DFT results

formula  space group  system  functional  remark  result
hexagonal GaN  -  scandium substitutional on gallium complexed with the fluorine interstitial (Sc(Ga)–F(i)), charge 0, spin 1/2, about Cs symmetry, nucleus: Ga with 4 N at 1.89 to 1.96 Å, 1.89 Å from the atom with the most spin  PBEsol on HSE06 geometries  this charge is never the stable one  nuclear quadrupole coupling constant (NQCC) of gallium-69 17.6 MHz; site spin magnetisation (Voronoi-cell integration) 0.001 electrons
beta-Ga2O3  C2/m  Os on Ga's site, charge +1, spin 1, on the Ga site with 6 O at a mean 2.00 Å, about Cs symmetry, nucleus: Ga with 4 O at 1.82 to 1.90 Å, 3.36 Å from the atom with the most spin  HSE06  -  nuclear quadrupole coupling constant (NQCC) of gallium-69 21.9 MHz; nuclear quadrupole coupling asymmetry η 0.08; site spin magnetisation (Voronoi-cell integration) 0.006 electrons; integrated s spin density inside the atomic PAW sphere 0.002 electrons; spin-up minus spin-down p occupation in the atom's PAW sphere 0.004 electrons; d-orbital spin population in the atom's PAW sphere 0.001 electrons